{"compound": "SnSb2Te4", "space_group": "R-3m", "system": "two-dimensional structure, 1 layer", "method": "rev-vdW-DF2", "enthalpy of formation [eV atom⁻¹]": -0.12}
{"compound": "ordered HfSnS1.5Te2.5", "space_group": "Pm", "method": "revPBE", "remark": "doubtful: it includes the strain energy of another functional's geometry", "enthalpy of formation [eV atom⁻¹]": -0.60}
{"compound": "CuAgI2", "space_group": "P21/m", "method": "PBE+D3", "remark": "doubtful: it includes the strain energy of another functional's geometry", "enthalpy of formation [eV atom⁻¹]": -0.31}
{"compound": "Al4AsP3O16", "space_group": "I-4", "method": "DFT-PBE", "enthalpy of formation [eV atom⁻¹]": -2.45}
{"compound": "Al2PAs", "space_group": "R3m", "method": "AM05", "remark": "doubtful: it includes the strain energy of another functional's geometry", "enthalpy of formation [eV atom⁻¹]": -0.46}
{"compound": "SrIn2P2", "space_group": "P63/mmc", "method": "DFT-PBEsol", "enthalpy of formation [eV atom⁻¹]": -0.61}
{"compound": "Sn2TiS6", "space_group": "C2/m", "method": "AM05", "remark": "doubtful: it includes the strain energy of another functional's geometry", "enthalpy of formation [eV atom⁻¹]": -0.67}
{"compound": "GaAlAsBi", "space_group": "R3m", "method": "PET-OMAD-S (machine-learned potential)", "enthalpy of formation [eV atom⁻¹]": -0.05}
{"compound": "Zn2As3I", "space_group": "C2/c", "method": "MS2", "remark": "doubtful: it includes the strain energy of another functional's geometry", "enthalpy of formation [eV atom⁻¹]": -0.22}
{"compound": "ZnMg2Si3N6", "space_group": "Cm", "method": "PET-OMAD-S+D3(BJ) (machine-learned potential)", "enthalpy of formation [eV atom⁻¹]": -0.94}
{"compound": "C11b NbSi2", "method": "DFT-r2SCAN", "remark": "doubtful: it includes the strain energy of another functional's geometry", "enthalpy of formation [eV atom⁻¹]": -0.41, "measured": "NbSi2 (P6222): formation enthalpy = -32.1 kcal/mol (298 K)"}
{"compound": "Sn3S2Se4", "space_group": "Cm", "method": "SevenNet-0+D3(BJ) (machine-learned potential)", "enthalpy of formation [eV atom⁻¹]": -0.45}
{"compound": "HfSnS2Se2", "space_group": "Pm", "method": "DFT-r2SCAN", "remark": "doubtful: it includes the strain energy of another functional's geometry", "enthalpy of formation [eV atom⁻¹]": -1.01}
{"compound": "Y6TaNbO14", "space_group": "C2/m", "method": "DFT-PBE", "enthalpy of formation [eV atom⁻¹]": -3.41}
{"compound": "ordered In0.75Ga0.25Te0.375Se0.625", "space_group": "Pm", "method": "r2SCAN+D3(BJ)", "enthalpy of formation [eV atom⁻¹]": -0.54}
{"compound": "InAlO3", "space_group": "R3", "method": "SevenNet-0 (machine-learned potential)", "enthalpy of formation [eV atom⁻¹]": -2.19}